r²SCAN gives MoSi2 (P4/mmm, no. 123) (keeping the FeSi2 lattice) a lowest optical phonon at the zone centre (negative if imaginary) of 235.1 cm⁻¹.